Computed values

Crystal & Symmetry & System & Theory & Remark & Result \\
\hline
β-Si$_{3}$N$_{4}$ & - & vacancy–B complex (VN–BSi), charge +2, on the N site with 3 Si at 1.73 Å, atom: N with 1 B at 1.47 Å and 2 Si at 1.76 Å, 1.5 Å from the defect & HSE06 ΔSCF on r²SCAN geometries & such values missed their lab check & N 1s core-level shift relative to the same site in the perfect crystal 1.11 eV; N 1s core-level binding energy shift relative to the average over N sites in the perfect crystal 1.21 eV \\
GaN & - & Hf substitutional on Ga (HfGa), charge +1, atom: N with 3 Ga at 1.97 Å and 1 Hf at 2.04 Å, 2.0 Å from the defect & HSE06 ΔSCF on r²SCAN geometries & such values missed their lab check & N 1s core-level binding energy shift from the defect-free crystal 0.48 eV \\
hydroxylated monoclinic HfO2(001), with 7.6 bridging OH per nm² & - & N atom (in C6H16HfN2; bonded to 2 C and Hf, and to Hf of the surface) of the adsorbed product of the step O-H* + O-Hf(NEtMe)3* → (O)2Hf(NEtMe)2* + HNEtMe (earlier: Hf(NEtMe)4 binds at O-H and loses NEtMe as HNEtMe), coverage 0.95 per nm² & r²SCAN ΔSCF on r²SCAN+rVV10 geometries & not checked against measurements; the product may have lower forms & change in N 1s binding energy from its value for N bonded to 2 C and one Hf in tetrakis(ethylmethylamido)hafnium(IV) vapour 0.07 eV; initial-state term ΔE$_{init}$ of the N 1s binding-energy shift from N with 2 C and one Hf as nearest neighbours in Hf(NEtMe)4 vapour 0.93 eV; final-state term ΔE$_{final}$ of the N 1s binding-energy shift from N with 2 C and one Hf as nearest neighbours in Hf(NEtMe)4 vapour -0.86 eV \\
bare Si(100) p(2×2) surface with tilted dimers & - & N atom (bonded to 2 C and Si, and to Si of the surface) of intact adsorbed SiMe3(NMe2), surface coverage 0.85 nm⁻² & r²SCAN ΔSCF on r²SCAN+rVV10 geometries & not checked against measurements & N 1s core-level shift relative to N bonded to 2 C and one Si in gas-phase SiMe3(NMe2) 1.71 eV; initial-state N 1s CLS (ref.: N bonded to 2 C and Si in gas-phase DMATMS) 3.90 eV; core-hole screening contribution to the N 1s BE shift with respect to N bonded to 2 C and one Si in the free Me3SiNMe2 molecule -2.19 eV \\
H-covered Ru(0001) (θ = 1 ML, fcc sites) & - & N atom (in C8H25N4Ti, which has no bond to the surface; bonded to H, 2 C and Ti) of reacted Ti(NMe2)4 (turned into C8H25N4Ti (with H from the slab, with no bond to the surface)), surface coverage 0.99 nm⁻² & RPBE ΔSCF on r²SCAN+rVV10 geometries & not checked against measurements; other products may be lower; the hole is probably overscreened in this small cell; a charge-transfer final state, so the main line may lie higher & ΔE$_{B}$(N 1s) vs. gas-phase Ti[N(CH3)2]4 (N bonded to 2 C and Ti) after adding Φ of the adsorbate-free surface to the Fermi-referenced E$_{B}$ 2.87 eV \\
(101) surface of α-cristobalite SiO$_{2}$ with a single-silanol density of 4.9 nm⁻² & - & N atom (in C4H12N2Sn; bonded to 2 C and Sn; accepting an H bond from O) of the adsorbed product of the step O-Sn(NMe2)3* + H → O-Sn(NMe2)2* + HNMe2 (earlier: Sn(NMe2)4 binds at O-H and loses NMe2 as HNMe2), surface coverage 0.61 nm⁻² & HSE06 ΔSCF on r²SCAN+rVV10 geometries & not checked against measurements; the product may have lower forms & XPS chemical shift of N 1s relative to nitrogen bonded to 2 C and Sn in gaseous tetrakis(dimethylamino)tin 0.35 eV \\
clean Mo(110) & - & N atom (in C2H6N; bonded to 2 C, and to 2 Mo of the surface) of the adsorbed product of the step Ta(NMe2)5 → Ta(NMe2)4* + NMe2*, surface coverage 0.89 nm⁻² & PBEsol ΔSCF on r²SCAN+rVV10 geometries & not checked against measurements; the product may have lower forms & N 1s core-electron binding energy shift ΔCEBE relative to the mean over non-equivalent N atoms with 2 C and Ta as bonded neighbours in Ta(NMe2)5 vapour, after adding the work function of the surface without the adsorbate 0.49 eV \\
wurtzite AlN & P63mc & As on Al's site, charge +2, atom: N with 1 As at 1.82 Å and 3 Al at 1.97 to 1.99 Å, 1.8 Å from the defect & HSE06 ΔSCF on r²SCAN geometries & such values missed their lab check & N 1s core-level binding energy shift from the defect-free crystal 2.48 eV \\
Si$_{3}$N$_{4}$ with an overlayer of SiO$_{2}$ & - & N atom (bonded to 1 H at 1.01 Å and 2 Si at 1.70 to 1.74 Å; 5.1 Å from the defect's centre; 2.9 Å into the amorphous Si3N4 from the interface) at an N vacancy (charge -3; 5.8 Å into the amorphous Si3N4 from the interface) in a stack & r²SCAN ΔSCF on HSE06 geometries & atoms' shifts narrowly missed their lab check; one small model of the interface; atoms move off their sites & N 1s core-electron binding energy shift (ΔCEBE), zeroed at the interior average of the amorphous Si$_{3}$N$_{4}$ film without the defect -0.26 eV \\
bare amorphous InGaZnO$_{4}$ substrate & - & N atom (in C10H30N5Ta; bonded to 2 C and Ta, and to Ga of the surface; one of 2 alike) of reacted Ta(NMe2)5 (split into C8H24N4Ta (on Ga and O) and C2H6N (on Ga)), surface coverage 0.86 nm⁻² & PBEsol ΔSCF on r²SCAN+rVV10 geometries & not checked against measurements; one small patch, and a learned potential made the glass; other products may be lower & core-level N 1s binding-energy shift (relative to N bonded to 2 C and Ta in gaseous Ta(NMe2)5, the mean over its unlike such atoms) 1.28 eV \\
wurtzite ZnO & P63mc & N on O's site next to S on O's site, charge -1, atom: N with 4 Zn at 1.90 to 1.91 Å, part of the defect & HSE06 ΔSCF on r²SCAN geometries & such values missed their lab check & N 1s core-level binding energy shift relative to substitutional N on the O site in charge state -1 0.01 eV \\
Ir(111) surface with a 1/4 ML (2×2) oxygen overlayer in fcc hollow sites & - & N atom (bonded to 2 H and N; donating an H bond to O) of intact adsorbed N2H4, surface coverage 0.98 nm⁻² & PBEsol ΔSCF on r²SCAN+rVV10 geometries & not checked against measurements & binding-energy shift ΔE$_{B}$ of the N 1s level from that of N bound to 2 H and one N in gaseous N$_{2}$H$_{4}$ after addition of the adsorbate-free surface's work function φ -0.94 eV \\
bare RuAl(110) & - & N atom (bonded to 2 C and Si) of intact adsorbed SiH(NMe2)3, coverage 1.00 per nm² & r²SCAN ΔSCF on r²SCAN+rVV10 geometries & not checked against measurements; at best metastable, as a reacted form is lower; the hole is probably overscreened in this small cell; a charge-transfer final state, so the main line may lie higher & chemical shift ΔE$_{b}$ of the N 1s core level, vacuum-referenced by adding the adsorbate-free surface's work function, relative to N bound to 2 C and Si in an isolated HSi(NMe2)3 molecule 0.66 eV; final-state (screening) part of the N 1s shift (relative to N bonded to 2 C and Si in gaseous SiH(NMe2)3, after adding the adsorbate-free surface's work function) -1.29 eV \\
amorphous HfO$_{2}$ capacitor with TiN(001) electrodes and 5.2 excess O atoms per nm² & - & N atom (bonded to 1 N at 1.34 Å and 3 Ti at 1.95 to 2.03 Å; 2.7 Å from the defect's centre; in the electrode's outer plane) at interstitial O (2.3 Å into the electrode from the electrode's outer plane) in a stack & r²SCAN ΔSCF & atoms' shifts narrowly missed their lab check; one small model of the interface; the stack has a lower, rebuilt form; includes a wider rearrangement of the stack & N 1s chemical shift relative to the same atom in the absence of the defect 1.00 eV \\
hexagonal BN & - & Al substitutional on B (AlB), at the measured lattice, charge 0, atom: N with 2 B at 1.41 Å and 1 Al at 1.75 Å, 1.7 Å from the defect & r²SCAN ΔSCF & such values missed their lab check & N 1s core-level binding energy shift from the defect-free crystal -1.28 eV; initial-state contribution to the N 1s core-level shift relative to the perfect crystal -1.27 eV; final-state term of the N 1s CLS (referenced to the defect-free bulk) -0.01 eV \\